Simulation summary

MS2 predicts that ScRuLa$_{2}$Se$_{6}$ [Fm$\bar{3}$m] (pressurized to 1 GPa) (remark: doubtful) has a spin polarisation near the Fermi level of -67.60 % and a largest spin moment on one atom of 0.648 μB.
r²SCAN+rVV10 predicts that Pt$_{2}$VS$_{4}$Te$_{2}$ [C2/m] (remark: doubtful) has a spin polarisation near the Fermi level of 57.02 %.
PBEsol gives Cu$_{2}$Co$_{2}$Nb$_{3}$ [I4/mmm] (pressurized to 3 GPa) a spin polarisation near the Fermi level of -13.10 %.
PBEsol predicts that Zr4CoRh5Sn4 [Pm] has a spin polarisation near the Fermi level of 4.93 % and a largest spin moment on one atom of 0.678 μB.
r²SCAN predicts that hexagonal Mn3Ge [P63/mmc] (-0.75% uniaxial strain along [0001]) (remark: doubtful) has a spin polarisation near the Fermi level of -28.69 %.
LDA+U gives AgNiB$_{2}$F$_{8}$ [P$\bar{3}$m1] a spin polarisation near the Fermi level of -72.94 % and a largest spin moment on one atom of 1.406 μB.
rVV10 predicts that monoclinic FeS₂Se₂W [C2/m] (with the lattice vectors of SnWS₂Se₂) (remark: doubtful) has a spin polarisation near the Fermi level of -39.16 %.
PBEsol predicts that Co$_{3}$Ru [P4/mmm] (at the lattice parameters of MnCo$_{3}$) has a spin polarisation near the Fermi level of -45.28 % and a largest spin moment on one atom of 1.706 μB.